| Formula | Symmetry | System | Method | Remark | Work function Φ [eV] |
|---|---|---|---|---|---|
| ordered TaW$_{4.5}$Mo$_{0.5}$ | - | film with its surfaces parallel to the (10$\bar{1}$0) planes, about 8 Å thick ({211} on the underlying cubic axes), with Co for the outermost W | r2SCAN | doubtful | 4.22 |
| CuAgW | - | film with its surfaces parallel to the (100) planes, about 11 Å thick | PBEsol | - | 4.53 |
| CuCoLa$_2$O$_6$ | R$\bar{3}$, #148 | (11$\bar{2}$0) surface, 10.9 Å film | PBEsol | doubtful: the cell isn't fully relaxed | 5.41 |
| Co$_3$Fe$_4$ | - | film with its surfaces parallel to the (001) planes, about 10 Å thick ({100} on the underlying cubic axes), with Mn for the outermost Fe | MS-B86bl | - | 3.60 |
| TiZr$_2$Te$_6$ | - | Ti$_{Zr}^{0}$ center in a sheet, 27-atom cell | r2SCAN | - | 5.04 |
| ordered ZrS$_{1.75}$Se$_{0.25}$ | - | I$_{S}$ center (site 3 of 3) in a sheet, 1 in 21 | HSE06 | doubtful: the k-mesh, or the interpolation on it, may be too coarse | 5.16 |
| Ru$_2$WTa$_3$ | P4/mmm, #123 | (101) surface, 9.0 Å film | r²SCAN+SOC | - | 4.26 |
| HfSc$_2$B$_6$ | P6/mmm, #191 | (10$\bar{1}$0) surface, 9.4 Å film | HSE06 | - | 3.78 |
| VWO$_4$ | P$\bar{4}$2$_1$m, #113 | (100) surface, 9.4 Å film | r2SCAN | - | 5.26 |
| ordered PdTeSe$_{0.5}$S$_{0.5}$ | - | 2D slab | rVV10 | doubtful | 6.11 |
| SnAuBa | P6$_3$/mmc, #194 | (11$\bar{2}$0) surface, 9.4 Å film | r2SCAN | - | 3.49 |
| La2BiTe | I41/amd | (001) surface, 9.7 Å film | LDA | doubtful | 3.40 |